Computed values

pentatitanium trisilicide (Ti5Si3) (P6_3/mcm, No. 193), 0.2 at.% Ti-rich / PBEsol + transition-state theory with r2SCAN vibrations (remark: the same calculation in r2SCAN missed its lab check on diffusion in compounds; a lower path may exist) / local Arrhenius slope −k_B ∂ln D/∂(1/T) at 300 °C for net-transport, non-tracer D of Si within the basal plane 4.21 eV / common logarithm of the basal-plane net-transport diffusivity (not the tracer value) of silicon in cm²/s at 100 °C -60.0 / common logarithm of the basal-plane net-transport diffusivity (not the tracer value) of silicon in cm²/s at 300 °C -40.1 / common logarithm of the basal-plane net-transport diffusivity (not the tracer value) of silicon in cm²/s at 400 °C -34.6
amorphous InGaZnO4 of low density (5.53 g/cm³), Ga atom (bonded to 4 O; 3.93 Å from the defect) at an O vacancy holding two H (charge 0; as two H on metals; the missing O was bonded to 1 Ga and 2 Zn; nearest metals Zn at 1.7 Å, Ga at 2.2 Å, Zn at 2.6 Å, Zn at 3.3 Å and Ga at 3.7 Å) / LAK on r2SCAN geometries (remark: such values missed their lab check; a learned potential made the glass; includes a lasting rearrangement of the glass) / nuclear quadrupole coupling constant C_Q of ⁷¹Ga -18.7 MHz